DFT results

a shorted capacitor of polar (Pca21) Hf0.5Zr0.5O2 (001) between CoSi2(110) electrodes, 8 cation planes thick, ordered alloy, fluorite-type CoSi2 strained to fit the film, abrupt single-domain model, polarization counted from cubic fluorite by LDA on r2SCAN+rVV10 geometries (remark: not checked against measurements) → out-of-plane electric field in the film (negative if it opposes the polarization) 0.6 MV/cm
ferroelectric Pca2_1 Hf₀.₅Zr₀.₅O₂(001) film sandwiched between Ti-terminated TiN(111) electrodes under short-circuit conditions, ordered-alloy film of 8 cation layers, rocksalt TiN strained to the film lattice, monodomain with sharp interfaces, P relative to cubic fluorite, 1/2 O added per outermost cation at the top interface, P directed away from the top electrode by LDA on r2SCAN+rVV10 geometries (remark: not checked against measurements; the film became distorted at an interface) → out-of-plane electric field in the film (negative if it opposes the polarization) -0.7 MV/cm
polar Pca2_1 ZrO₂(111) slab between the (0001) faces of two ruthenium electrodes shorted together, film thickness: 6 cation planes, electrodes: hcp Ru strained to the film, interfaces: abrupt, single domain, P reference: cubic fluorite by TASK on r2SCAN+rVV10 geometries (remark: not checked against measurements) → out-of-plane electric field in the film (negative if it opposes the polarization) 1.6 MV/cm
short-circuited NbN(111)/wz-Al₀.₆₇Sc₀.₃₃N(0001)/NbN(111) heterostructure with each electrode terminated by its N plane, 8-cation-layer film, minority cations ordered in zigzag chains, NaCl-type NbN electrodes strained to the film's lattice, monodomain, sharp interfaces by PBEsol on r2SCAN+rVV10 geometries (remark: not checked against measurements; the electrode is strained by up to 5.0%; an electrode reconstructed) → out-of-plane electric field in the film (negative if it opposes the polarization) -0.7 MV/cm